Calculated properties

Within LDA, rocksalt LiBr is found to have an energy relative to the wurtzite structure of -30.72 meV/atom.